K2Li2SeTe (P4mm) / DFT (PBEsol) / volume 26 A^3/atom
Ag$_3$HfKSe$_4$ (P$\bar{4}$3m, No. 215) / GAM / volume 33 A^3/atom